According to r2SCAN+U, Ni24MgSr23O72 [Cm, #8] has a formation energy per atom of -1.85 eV atom⁻¹.